[PET-MAD-S 1.6+D3(BJ) (machine-learned potential)] PbSnCs2Cl6 [P4/mmm], under biaxial strain of +2% in the (001) plane, other dimensions fixed: strain energy per atom = 5.305 meV atom⁻¹, mean biaxial stress (tension positive) = 1.145 GPa
[GFN1-xTB (tight binding)] 2H-WSe2, biaxially strained by +0.8% in the (0001) plane: strain energy per atom = 1.516 meV atom⁻¹, mean biaxial stress (tension positive) = 1.570 GPa
[DFT (PBE)] Ag2Cd [Immm], +2.4% biaxial strain in the (001) plane, other dimensions held (remark: doubtful): strain energy per atom = 10.10 meV atom⁻¹
[MACE-MPA-0 (machine-learned potential)] Fe6ZrGe6 [P6/mmm], biaxially strained by -2.4% in the (11-20) plane: strain energy per atom = 15.38 meV atom⁻¹, mean biaxial stress (tension positive) = -7.755 GPa
[DFT (r2SCAN)] antifluorite Na2O, +2.4% uniaxial deformation along [111]: strain energy per atom = 1.710 meV atom⁻¹, tension-positive uniaxial stress = 1.618 GPa
[SevenNet-l3i5 (machine-learned potential)] Mg6ZnO7 [C2/m], +1% biaxial strain in the (100) plane, other dimensions held: strain energy per atom = 2.141 meV atom⁻¹, mean biaxial stress (tension positive) = 3.489 GPa
[DFT (PBEsol)] ordered InP0.125As0.875 [I-42m], biaxially strained by +0.75% in the (110) plane: strain energy per atom = 0.865 meV atom⁻¹, mean biaxial stress (tension positive) = 0.779 GPa
[GFN1-xTB (tight binding)] Zr2WMoS8 [P3m1], +1.5% uniaxial strain along [1-100], other dimensions held (remark: doubtful: it relaxed to a cell whose proportions differ from the given one's by over 8%): strain energy per atom = 1.821 meV atom⁻¹, tension-positive uniaxial stress = 1.976 GPa